DFT results

Calculations on MgRhP [Pnma] with DFT-r2SCAN yield a DOS(E_F) of 0.38 per eV per atom. With r2SCAN+rVV10, we obtain for trigonal La3SbTe2 [P-3m1, #164] an average interband ε₂ between 800 and 2500 nm of 1.4.